Cd4S2TeSe [Amm2]
functional: TPSS
remark: doubtful: it includes the strain energy of another functional's geometry
total energy with respect to the Pm configuration with 46% unlike-atom pairs: 12.05 meV per atom

Mg2CdZnTe4 [P1]
functional: PBEsol
remark: doubtful: it includes the strain energy of another functional's geometry
total energy with respect to the Pm configuration with 46% unlike-atom pairs: 0.443 meV per atom

Cd4AsPCl2 [Pm], Pm order with 62% unlike pairs
functional: PET-OMat-S+D3(BJ) (machine-learned potential)
total energy with respect to the Pm configuration with 46% unlike-atom pairs: -97.44 meV per atom

In8P3As5 [Pm], ordered, space group Pm, 33% unlike pairs
functional: LDA
remark: doubtful: it includes the strain energy of another functional's geometry
total energy with respect to the Pm configuration with 46% unlike-atom pairs: -0.085 meV per atom

Hg4SeTe2S [P1]
functional: r2SCAN
remark: doubtful: it includes the strain energy of another functional's geometry
total energy with respect to the Pm configuration with 46% unlike-atom pairs: 4.390 meV per atom

Mg4SSeTe2 [P1]
functional: r2SCAN+D4
remark: doubtful: it includes the strain energy of another functional's geometry
total energy with respect to the Pm configuration with 46% unlike-atom pairs: -9.992 meV per atom

Mg3Zn5O8 [Pm], Pm order with 54% unlike pairs
functional: rigid-ion Morse (force field)
total energy with respect to the Pm configuration with 46% unlike-atom pairs: -0.652 meV per atom

CaCd2ZnO4 [P1]
functional: PBE
total energy with respect to the Pm configuration with 46% unlike-atom pairs: 3.708 meV per atom